Computed values

Formula; Symmetry; Case; Theory; Remark; Result
dissociation of adsorbed HBr into adsorbed Br and H on Si-terminated NbSi2(10-12) precovered with 6.5 Br per nm²; -; simulation cell of 1.53 nm² in the surface plane; r2SCAN+rVV10//rev-vdW-DF2; "the same calculation in rev-vdW-DF2 missed its lab check on clean surfaces' barriers; the surface itself rearranges; the clean surface's value is doubtful"; energy of the transition state less that on the clean surface, both relative to the gas 0.60 eV
rutile (101) TiO2/SnO2 SL; -; 3 cation layers alternating with 1, unstressed Pc phase; r2SCAN+rVV10; "not checked against measurements; the rutile cell can't hold a distortion that may lower it"; "effective coordination number of Sn 6; largest displacement of Sn from its ideal site 0.00 Å; largest displacement of O from its ideal site 0.12 Å"
wurtzite AlN; P63mc; Zr on Al's site next to a vacancy of Al, charge -2, atom: Zr with 5 N at 1.93 to 2.48 Å, part of the defect; r2SCAN; -; Bader charge of Zr (ground state) 2.28 e
monoclinic ZrO2; P21/c; Nb on Zr's site next to interstitial O, in its lowest form at each charge; r2SCAN; not checked against measurements; "relaxation volume (charge -1, Fermi level at the valence band top) -2.1 Å³; relaxation volume (charge -1, Fermi level at the conduction band bottom) -2.2 Å³; slope of the formation energy with tensile biaxial strain in the (001) plane (charge -1, Fermi level at the valence band top) 106 meV/%; slope of the formation energy with tensile strain under uniaxial stress along [100] (charge -1, Fermi level at the valence band top) 47 meV/%"
HfSSe (Se-Hf-S from the top) on HfSe2 in the AbC BcA stacking; -; site letters run upward, cations lowercase and anions uppercase, layers constrained to equal in-plane lattice constants; HSE06-D3(BJ) on r2SCAN+rVV10 geometries; not checked against measurements; electrostatic potential step (vacuum above minus below) -79.0 mV
β-Si3N4(0001) with 6.0 NH2 and 6.0 NH per nm²; -; loss peak (mostly the scissor of NH2 bonded to Si) in the infrared difference spectrum (after less before, reacting groups only, field normal to the surface, 20 cm-1 line width) of the step N-HfCl(NH2)2* + NH3 → N-Hf(NH2)3* + HCl (earlier: HfCl4 binds at N-H and loses Cl as HCl, then NH3 replaces the grafted group's Cl with NH2, releasing HCl (twice)), 1.5 nm² cell; r2SCAN+rVV10; "not checked against measurements; the product may have lower forms"; infrared intensity lost (per cell, as that of one line of the same height) 23 km/mol
Ga-Zn-O in the amorphous phase (Ga:Zn at. ratio 1:5); -; "O atom (neighbours Ga at 1.82 Å (which has 3 O), Ga at 1.86 Å (4 O), Zn at 1.96 Å (4 O); 3.21 Å from the defect) at an O vacancy holding one H (charge 0; as H on metal; the missing O was bonded to 1 Ga and 2 Zn; nearest metals Zn at 1.8 Å, Zn at 2.1 Å, Zn at 2.7 Å, Ga at 2.7 Å and Zn at 2.8 Å)"; r2SCAN; "a learned potential made the glass; this form is never the stable one in HSE06"; "net s spin on the atom (in its PAW sphere) 0.006 electrons; net p spin on the atom (in its PAW sphere) 0.074 electrons"
pristine Ta(110); -; "Si atom (in C6H14NSi; bonded to N, and to 4 Ta of the surface) of reacted SiH3(NiPr2) (split into C6H14NSi (on Ta) and 3 × H (on Ta)), adsorbed at a surface density of 0.81 × 10¹⁴ per cm²"; RPBE ΔSCF on r2SCAN+rVV10 geometries; "not checked against measurements; other products may be lower"; core-level Si 2p3/2 binding-energy shift (relative to Si bonded to 3 H and N in gaseous SiH3(NiPr2), after adding the adsorbate-free surface's work function) -3.08 eV
a-HfO2 (6.7 OH/nm²); -; band of the O-H stretch of hydrogen-bonded OH bonded to two Hf (one mode per cell) at the reacting site before the step O-H* + HfCl4 → O-HfCl3* + HCl, lateral cell size 1.2 nm²; rev-vdW-DF2; "such values missed their lab check in r2SCAN+rVV10; one small patch, and a learned potential made the glass"; harmonic wavenumber 3329 cm-1
bare Ge(100), with buckled dimers (p(2×2)); -; "etch step (*Ge)2(*GeI)GeI → the surface without it + GeI2(g) (GeI2 leaving, with its neighbour's I; once the site has reacted with 1 I2), 1.28 nm² cell"; RPBE//r2SCAN+rVV10; "r2SCAN+rVV10 missed its lab check on barriers; for the first to leave a perfect terrace; its electronic state is in doubt; the products lie above the transition state; the saddle covers only part of the step"; overall barrier (largest rise from any state to a later one, desorption included) 2.57 eV
a-Al2O3 on (-201)-oriented β-Ga2O3; -; "Al atom (bonded to 1 H at 1.69 Å and 3 O at 1.77 to 1.78 Å; bonded to the added H; 0.5 Å into the amorphous Al2O3 from the interface) at an O vacancy with added 2 H (charge +2; 0.6 Å into the amorphous Al2O3 from the interface) in a stack"; HSE06 ΔSCF; "atoms' shifts narrowly missed their lab check; one small model of the interface; the glass has partly ordered; atoms move off their sites; the frozen core made Al's shifts 12% off in test molecules"; core-level Al 2p binding-energy shift (relative to the same atom without the defect) 0.40 eV
bixbyite indium oxide; -; vanadium-for-In substitution, charge 0, spin 1, on the In site with 6 O at a mean 2.19 Å, about C2 symmetry, nucleus: In with 6 O at 2.13 to 2.24 Å, 3.82 Å from the atom with the most spin, mean of 2 alike; HSE06; the isotropic part lacks core polarization; "isotropic ¹¹⁵In hyperfine coupling a 13.5 MHz; axial ¹¹⁵In hyperfine coupling b (A∥ = a + 2b) 0.59 MHz"
Ni2Si (dinickel silicide); Pnma; Nb-for-Ni substitution, lowest-energy inequivalent site, rich limits bounded by the elemental phases or spontaneous vacancy formation, competing compounds not considered; PBEsol on r2SCAN geometries; not checked against measurements; "solution energy (Ni-rich, Nb from bulk Nb) 1.11 eV; solution energy (Si-rich, Nb from bulk Nb) 0.17 eV"
bond scission step IrF6* → IrF5* + F* on the Al/Ir-terminated (110) facet of IrAl decorated with Al adatoms at 3.9 nm⁻²; -; simulation cell of 1.02 nm² in the surface plane; r2SCAN+rVV10//rev-vdW-DF2; "the same calculation in rev-vdW-DF2 missed its lab check on clean surfaces' barriers; an adsorbed state may be short-lived; it may split as it lands; only an estimate, as no saddle converged"; activation barrier from the adsorbed reactant 0.03 eV
oxidative addition reaction Ir(Me-amd)(CO)2(g) + CH3OH(g) → IrH(Me-amd)(CH3O)(CO)2(g); -; Me-amd: N,N'-dimethylacetamidinate; ωB97X-D3(BJ); -; "Hirshfeld charge on the Ir in the first reactant 0.06 e; O-H distance (reacting bond in the second reactant) 0.96 Å; O-H Mayer bond order (reacting bond in the second reactant) 0.98; Hirshfeld charge on the O in the second reactant -0.26 e"
cubic diamond (carbon); -; substitutional O atom neighboring a substitutional Sn atom, defect charge -1, C1 point symmetry; r2SCAN; -; "bond length O-C (at the defect) 1.293 Å; net spin moment 1 μB"
amorphous In-Ga oxide (In:Ga = 1:2); -; O atom (bonded to 3 Ga at 1.89 to 1.96 Å), defect-free, quenched sample 8; HSE06 on r2SCAN geometries; "such values missed their lab check; a learned potential made the glass"; quadrupole coupling C_Q of ¹⁷O 4.29 MHz
hexagonal La2O3; P-3m1; Hf on La's site next to Zr on La's site, in its lowest form at each charge; DD-r2SCAN; not checked against measurements; "lowest principal value of the elastic dipole (positive if it expands the crystal) (charge +2, Fermi level at the valence band top) -20.1 eV; middle principal value of the elastic dipole (positive if it expands the crystal) (charge +2, Fermi level at the valence band top) -13.2 eV; highest principal value of the elastic dipole (positive if it expands the crystal) (charge +2, Fermi level at the valence band top) -2.1 eV"
an extra F atom in amorphous Ru72B28; -; in one cell, at the highest saddle of the easiest endless path, with nearby atoms Ru 2.06, Ru 2.08, Ru 2.08, Ru 2.14, Ru 2.60 Å away; r2SCAN; "a learned potential made the glass; no mode is imaginary here, as the unstable one also moves the host"; "vibrational frequency of F in the fixed host (lowest of three modes) 272 cm⁻¹; vibrational frequency of F in the fixed host (middle of three modes) 422 cm⁻¹; vibrational frequency of F in the fixed host (highest of three modes) 465 cm⁻¹"
2H-molybdenum diselenide; -; Au interstitial; r2SCAN+rVV10; "the spin is unsure; a lower state may be missing"; "unpaired electrons (charge +1) 0.0; unpaired electrons (charge 0) 1; local moment on the Au atom (charge 0, in its PAW sphere) 0.10 μB"
gaseous TeBr(NH2); -; name: amidobromotellurium; binary-encounter-Bethe (BEB) theory on G0W0 levels//ωB97X-D3(BJ); not checked against measurements; electron energy at the peak of the ionization cross section 59 eV
CdSe (cadmium selenide); F-43m; pure shear stress on the (111) plane in the [1-10] direction; r2SCAN; -; "volume change (at 1.4% shear strain) 0.0 %; volume change (at 3.5% shear strain) -0.1 %; volume change (at 7% shear strain) -0.2 %; volume change (at 10.5% shear strain) -0.5 %; volume change (at 14% shear strain) -0.9 %; volume change (at 17.5% shear strain) -1.4 %"
pristine Ir(111); -; N atom (bonded to H and 2 C, and to Ir of the surface) of intact adsorbed HNEtMe, adsorbed at a surface density of 0.98 × 10¹⁴ per cm²; r2SCAN on r2SCAN+rVV10 geometries; -; "Bader charge of N (ground state) -1.08 e; Bader charge of N (with the core hole, counting its charge) -1.18 e; adsorbate's gain of Bader electrons with the core hole (which overstates the charge transfer) 0.47"
SiH3Cl adsorbed on Si-terminated Mo3Si(110) precovered with 17.7 Mo per nm²; -; 1.35 nm² cell; rev-vdW-DF2; "an adsorbed state may be short-lived; it may split as it lands"; "net Bader charge on the adsorbate -0.05 e; work function change on adsorption -0.47 eV; highest harmonic wavenumber of the adsorbate 2219 cm-1"
WS2 monolayer on a polar α-In2Se3 monolayer; -; √7×√7 on 2×2 cells, rotated by 19°, the polar layer strained to fit, the polar layer's dipole towards WS2, which lies on its fourfold side; rev-vdW-DF2 with spin-orbit coupling; not checked against measurements; "valence band maximum relative to the vacuum above (at 0.82 of the way from Γ to M in the supercell's folded zone) -5.512 eV; share of the valence band maximum on layer 1 from the bottom 100 %; share of the valence band maximum on layer 2 from the bottom 0.00 %; conduction band minimum relative to the vacuum above (at Γ in the supercell's folded zone) -4.761 eV; share of the conduction band minimum on layer 1 from the bottom 88 %; share of the conduction band minimum on layer 2 from the bottom 12 %"
aqueous conversion of [SbBr(OH)2(H2O)] (seesaw, singlet) to [SbBr(OH)2(H2O)2] (square pyramidal, singlet); -; reaction balanced with liquid water; PBE0-D3(BJ)/SMD//B3LYP-D4 with no outer waters; not checked against measurements; standard Gibbs energy change at 25 °C 11.3 kJ/mol
F on O's site in amorphous In-Ga-Zn oxide (In:Ga:Zn = 2:1:2); -; at an O site originally bonded to Ga at 1.90 Å, Zn at 2.05 Å, Zn at 2.05 Å, Zn at 2.05 Å; HISS; "a learned potential made the glass; not checked against measurements; one site in one model"; Fermi level, counted upwards from the conduction band minimum, at which the ion takes two electrons and parts into a neutral O vacancy and a distant ion (charge +1) 0.52 eV
MgZn3Se4; P-43m; Fe on Zn's site, an ordered alloy; HSE06; "less sure for a partly filled d or f shell; the host's gap may be too narrow; this method missed its lab check"; "transition level above valence band (+1/0) 0.43 eV; transition level below conduction band (+1/0) 2.21 eV"
pristine Cu(111); -; "surface Cu atom (bonded to H and 9 Cu; level with the adsorbate-free surface's top heavy atom; one of 3 alike) beside the adsorbed product of the step NMe2* → MeN=CH2* + H* (earlier: NMe2 is adsorbed alone), adsorbed at a surface density of 1.14 × 10¹⁴ per cm²"; r2SCAN ΔSCF on r2SCAN+rVV10 geometries; "its lab check passed, but had no case like this; the product may have lower forms"; "core-level Cu 2p3/2 binding energy (from the Fermi level, calibrated to one measured line) 932.73 eV; core-level Cu 2p3/2 binding-energy shift (relative to the substrate's own line) -0.07 eV; initial-state part of the Cu 2p3/2 shift (relative to the substrate's own line) -0.14 eV; final-state (screening) part of the Cu 2p3/2 shift (relative to the substrate's own line) 0.07 eV"
In-Ga-Zn oxide (amorphous, 4:2:3 metal atomic ratio); -; "metal with a share of the trapped electrons at an O vacancy holding one H (charge -1; with two electrons trapped on metals)"; r2SCAN ΔSCF; "not checked against measurements; a learned potential made the glass; without the cell's charged background, about 0.2 eV higher per unit of positive charge; most sites may ionize in a larger cell; some sites include a lasting rearrangement of the glass; most sites are probably less stable than at charge +1"; "core-level In 3d binding-energy shift (relative to its element's mean in the defect-free film, mean over the 9 sites where it's bonded to 3 O) -0.43 eV; core-level In 3d binding-energy shift (relative to its element's mean in the defect-free film, mean over the 10 sites where it's bonded to 4 O) -0.42 eV; core-level In 3d binding-energy shift (relative to its element's mean in the defect-free film, mean over the 5 sites where it's bonded to 5 O) -0.56 eV"
product complex of the gas-phase abstraction Ni(tmeda)Cl2 + Cl → Ni(CH3N(CH2)CH2CH2N(CH3)CH3)Cl2 + HCl; -; "doublet; tmeda: tetramethylethylenediamine"; r2SCAN-D4//ωB97X-D3(BJ); "not checked against measurements; spin-contaminated"; enthalpy at 298 K relative to the separated reactants -159.6 kJ/mol
Ta2N (ditantalum nitride); P-31m; K solute, chemical-potential range limited by precipitation of the pure elements or by vacancies forming spontaneously, without other compounds as competing phases; r2SCAN; this method missed its lab check; "equilibrium activation energy of diffusion by Ta vacancies, from its most stable site (Ta-rich) 6.07 eV; equilibrium activation energy of diffusion by Ta vacancies, from its most stable site (N-rich) 4.53 eV"